Calculated properties

The reaction C2H2(g) → C2H2* (addition to dangling bonds; one C atom bonds to each site) at neighbouring atoms of two dimers in one row (bare Si and bare Si) on clean Si(001)-2x1 (2.36 nm² cell) was studied in rev-vdW-DF2//r2SCAN+rVV10 (remark: not checked against measurements), where its adsorption energy before reaction (negative if bound) equals -0.62 eV.